Calculated properties

formula & space group & method & result \\
\hline
Cs2NiPu3O12 & R-3m & r²SCAN & electron DOS effective mass 5.2 m₀; conduction band effective density of states Nc at 300 K 3e+20 cm⁻³; energy distance to the next-lowest conduction band with the same spin orientation 0.00 eV; energy of the opposite-spin conduction band minimum above the CBM 0.34 eV; effective mass (holes) 2.5 m₀; m*_DOS,h 1.5 m₀ \\
SbP2O6F2 & P-3 & r2SCAN+rVV10 & electron DOS effective mass 4.7 m₀; conduction band effective density of states Nc at 300 K 2.5e+20 cm⁻³; energy distance to the next-lowest conduction band with the same spin orientation 3.85 eV; effective mass (holes) 18 m₀; m*_DOS,h 23 m₀; Nv at 300 K 2.8e+21 cm⁻³ \\
Np₃NaCs₃S₈ & R-3m, rhombohedral & r2SCAN+rVV10 & electron DOS effective mass 5.7 m₀; conduction band effective density of states Nc at 300 K 3.4e+20 cm⁻³; energy distance to the next-lowest conduction band with the same spin orientation 0.00 eV; energy of the opposite-spin conduction band minimum above the CBM 0.12 eV; effective mass (holes) 4.3 m₀; m*_DOS,h 3.7 m₀ \\
Ag₂RbF₄ & C2/c, monoclinic & r²SCAN & electron DOS effective mass 9.5 m₀; conduction band effective density of states Nc at 300 K 7.4e+20 cm⁻³; energy distance to the next-lowest conduction band with the same spin orientation 0.00 eV; effective mass (holes) 18 m₀; m*_DOS,h 17 m₀; Nv at 300 K 1.8e+21 cm⁻³ \\
ordered Cd₀.₅Zn₀.₅O & P3m1, trigonal & r²SCAN & electron DOS effective mass 0.11 m₀; conduction band effective density of states Nc at 300 K 9.4e+17 cm⁻³; splitting between the lowest and second-lowest conduction bands 4.68 eV; effective mass (holes) 2.2 m₀; m*_DOS,h 3.4 m₀; Nv at 300 K 1.5e+20 cm⁻³ \\
Pb2BrF3 & C2/m & r²SCAN & electron DOS effective mass 0.71 m₀; conduction band effective density of states Nc at 300 K 1.5e+19 cm⁻³; splitting between the lowest and second-lowest conduction bands 0.52 eV; effective mass (holes) 4.6 m₀; m*_DOS,h 7.5 m₀; Nv at 300 K 5.2e+20 cm⁻³ \\
AcAlP₂O₈ & C2/m, monoclinic & r²SCAN & electron DOS effective mass 0.57 m₀; conduction band effective density of states Nc at 300 K 1.1e+19 cm⁻³; splitting between the lowest and second-lowest conduction bands 1.08 eV; effective mass (holes) 2.2 m₀; m*_DOS,h 4.6 m₀; Nv at 300 K 2.5e+20 cm⁻³ \\
Co₈YCaBa₂O₁₄ & P1, triclinic & r2SCAN+U & electron DOS effective mass 15 m₀; conduction band effective density of states Nc at 300 K 1.4e+21 cm⁻³; energy distance to the next-lowest conduction band with the same spin orientation 0.16 eV; effective mass (holes) 23 m₀; m*_DOS,h 9.8 m₀; Nv at 300 K 7.7e+20 cm⁻³ \\
NpPbNa₂Cl₈ & P2/m, monoclinic & r2SCAN+rVV10 & electron DOS effective mass 18 m₀; conduction band effective density of states Nc at 300 K 1.9e+21 cm⁻³; energy distance to the next-lowest conduction band with the same spin orientation 0.00 eV; energy of the opposite-spin conduction band minimum above the CBM 0.73 eV; effective mass (holes) 0.95 m₀; m*_DOS,h 3.7 m₀ \\
C6H11N2O4P & C2221 & r2SCAN+rVV10 & electron DOS effective mass 4.7 m₀; conduction band effective density of states Nc at 300 K 2.6e+20 cm⁻³; splitting between the lowest and second-lowest conduction bands 0.00 eV; effective mass (holes) 14 m₀; m*_DOS,h 19 m₀; Nv at 300 K 2.1e+21 cm⁻³ \\
MoSrON₂ & P1, triclinic & r²SCAN & electron DOS effective mass 2.6 m₀; conduction band effective density of states Nc at 300 K 1e+20 cm⁻³; splitting between the lowest and second-lowest conduction bands 0.32 eV; effective mass (holes) 1.3 m₀; m*_DOS,h 1.7 m₀; Nv at 300 K 5.3e+19 cm⁻³ \\
V5O9 & P1 & r2SCAN+U & electron DOS effective mass 5.8 m₀; conduction band effective density of states Nc at 300 K 3.5e+20 cm⁻³; energy distance to the next-lowest conduction band with the same spin orientation 0.02 eV; energy of the opposite-spin conduction band minimum above the CBM 0.88 eV; effective mass (holes) 3.0 m₀; m*_DOS,h 2.4 m₀ \\
Na3AsO3S & R3c & r²SCAN & electron DOS effective mass 0.43 m₀; conduction band effective density of states Nc at 300 K 7.1e+18 cm⁻³; splitting between the lowest and second-lowest conduction bands 1.37 eV; effective mass (holes) 5.5 m₀; m*_DOS,h 15 m₀; Nv at 300 K 1.4e+21 cm⁻³ \\
V₃SnCl₈ & R-3m, rhombohedral & r2SCAN+U+rVV10 & electron DOS effective mass 5.2 m₀; conduction band effective density of states Nc at 300 K 3e+20 cm⁻³; energy distance to the next-lowest conduction band with the same spin orientation 0.01 eV; effective mass (holes) 5.8 m₀; m*_DOS,h 5.3 m₀; Nv at 300 K 3.1e+20 cm⁻³ \\
MoPaNa₂O₆ & C2/m, monoclinic & r²SCAN & electron DOS effective mass 2.6 m₀; conduction band effective density of states Nc at 300 K 1.1e+20 cm⁻³; energy distance to the next-lowest conduction band with the same spin orientation 0.09 eV; effective mass (holes) 7.9 m₀; m*_DOS,h 13 m₀; Nv at 300 K 1.1e+21 cm⁻³ \\
Fr3NdSb2O6 & P-3m1 & r²SCAN & electron DOS effective mass 4.8 m₀; conduction band effective density of states Nc at 300 K 2.6e+20 cm⁻³; splitting between the lowest and second-lowest conduction bands 0.00 eV; effective mass (holes) 1.4 m₀; m*_DOS,h 1.5 m₀; Nv at 300 K 4.6e+19 cm⁻³ \\
PaSbH2 & R-3m & r²SCAN & electron DOS effective mass 5.7 m₀; conduction band effective density of states Nc at 300 K 3.4e+20 cm⁻³; splitting between the lowest and second-lowest conduction bands 0.58 eV; effective mass (holes) 1.5 m₀; m*_DOS,h 2.4 m₀; Nv at 300 K 9.3e+19 cm⁻³ \\
Bi₃Ba₆P & P2₁/c, monoclinic & r2SCAN+rVV10 & electron DOS effective mass 0.20 m₀; conduction band effective density of states Nc at 300 K 2.2e+18 cm⁻³; splitting between the lowest and second-lowest conduction bands 0.62 eV; effective mass (holes) 2.9 m₀; m*_DOS,h 5.4 m₀; Nv at 300 K 3.1e+20 cm⁻³ \\
TcRb₃F₈ & P6₃mc, hexagonal & r²SCAN & electron DOS effective mass 21 m₀; conduction band effective density of states Nc at 300 K 2.4e+21 cm⁻³; energy distance to the next-lowest conduction band with the same spin orientation 0.04 eV; m*_DOS,h 29 m₀; Nv at 300 K 4e+21 cm⁻³; ΔE to next VB (same spin) 0.00 eV \\
Mg₂K₂CsF₇ & I4/mmm, tetragonal & r²SCAN & electron DOS effective mass 0.59 m₀; conduction band effective density of states Nc at 300 K 1.2e+19 cm⁻³; splitting between the lowest and second-lowest conduction bands 1.68 eV; effective mass (holes) 2.4 m₀; m*_DOS,h 8.0 m₀; Nv at 300 K 5.7e+20 cm⁻³ \\
BiKP₂Se₆ & P2₁, monoclinic & r2SCAN+rVV10 & electron DOS effective mass 3.8 m₀; conduction band effective density of states Nc at 300 K 1.8e+20 cm⁻³; splitting between the lowest and second-lowest conduction bands 0.00 eV; effective mass (holes) 1.9 m₀; m*_DOS,h 2.3 m₀; Nv at 300 K 8.5e+19 cm⁻³ \\
Cs₂ZnZr₂F₁₂·6H₂O & P2₁/c, monoclinic & r²SCAN & electron DOS effective mass 22 m₀; conduction band effective density of states Nc at 300 K 2.6e+21 cm⁻³; splitting between the lowest and second-lowest conduction bands 0.00 eV; m*_DOS,h 21 m₀; Nv at 300 K 2.4e+21 cm⁻³; splitting of the top two valence bands 0.00 eV \\
BeNa₂SiO₄ & P2₁/c, monoclinic & r²SCAN & electron DOS effective mass 0.49 m₀; conduction band effective density of states Nc at 300 K 8.6e+18 cm⁻³; splitting between the lowest and second-lowest conduction bands 1.54 eV; effective mass (holes) 7.1 m₀; m*_DOS,h 9.3 m₀; Nv at 300 K 7.2e+20 cm⁻³ \\
Rb₃Ta₃O₁₂B₂ & P-62m, hexagonal & r²SCAN & electron DOS effective mass 0.63 m₀; conduction band effective density of states Nc at 300 K 1.3e+19 cm⁻³; splitting between the lowest and second-lowest conduction bands 0.41 eV; effective mass (holes) 5.1 m₀; m*_DOS,h 11 m₀; Nv at 300 K 9.4e+20 cm⁻³ \\